Computed values

According to rev-vdW-DF2, adsorbed cyclic CH2CH2CH2CH2CH2CH2 on the Ti5Si3(0001) surface exposing both Si and Ti (remark: the program warned about an electronic state) has a C–C bond distance in the adsorbate of 1.53 angstrom.

According to rev-vdW-DF2, cyclo[CH2CH2CH2CH2CH2CH2] adsorbed on Pt(111) has a C–C bond distance in the adsorbate of 1.53 angstrom.